Simulation summary

SCAN gives Si2Ta2Ti in P4/mbm, No. 127 (remark: doubtful: it includes the strain energy of another functional's geometry) an E_form of -0.7 eV per atom.
PBEsol predicts that MgRuZn in Imma, No. 74 has an E_form of -0.1 eV per atom.
RPA@r2SCAN gives CCa2 in Fm-3m, No. 225 an E_form of 0.3 eV per atom.
HSE06 predicts that OsB2 in P63/mmc (remark: doubtful: it includes the strain energy of another functional's geometry) has an E_form of -0.2 eV per atom.
rev-vdW-DF2 gives MoTe8W3 in P-6m2, No. 187 an E_form of -0.1 eV per atom.
LDA gives CdPb3STe3 in R3m, No. 160 an E_form of -0.4 eV per atom.
MACE-MPA-0 (machine-learned potential) predicts that Hf2PbSe8Zr in P3m1, No. 156 (remark: doubtful: it includes the strain energy of another functional's geometry) has an E_form of -1.0 eV per atom.
r²SCAN gives Ba2H2I2OS in Cm, No. 8 (remark: doubtful: it includes the strain energy of another functional's geometry) an E_form of -1.8 eV per atom.
r²SCAN gives strontium molybdate(VI) in P2_1/m, No. 11 an E_form of -2.7 eV per atom. Experimentally, SrMoO4 (I41/a) has a formation enthalpy of -370.3 kcal/mol, or -2.676 eV/atom (298 K).
PET-MAD-S 1.6 (machine-learned potential) gives CsF6GeLi in P312, No. 149 an E_form of -3.0 eV per atom.
AM05 gives AlAsPSb in R3m, No. 160 (remark: doubtful: it includes the strain energy of another functional's geometry) an E_form of 0.0 eV per atom.
rVV10 predicts that GeIn2SnTe6 in P31m, No. 157 has an E_form of -0.2 eV per atom.
PET-OMAD-S (machine-learned potential) predicts that Ga5N2P3 in Imm2, No. 44 has an E_form of -0.3 eV per atom.
PBEsol+D3(BJ) gives Al2O7Si2 in C2/m, No. 12 (remark: doubtful: it includes the strain energy of another functional's geometry) an E_form of -3.0 eV per atom. Measurements on Al2O7Si2 (metakaolinite) find a formation enthalpy of -792.7 kcal/mol (298 K).
HSE06 predicts that Cu2LaZn2 in I4/mmm, No. 139 has an E_form of -0.2 eV per atom.
optB88-vdW gives C5Si4Zr in P3m1, No. 156 an E_form of -0.1 eV per atom.